Simulation summary

Calculations on cubic GaSb (space group F4̄3m, #216) (in uniaxial strain normal to (100), lateral lattice held) with RPBE (remark: not checked against measurements) yield an ideal strength in uniaxial strain (first peak of the true stress) of 10.3 GPa and an engineering tensile strain at the peak stress of 33 %.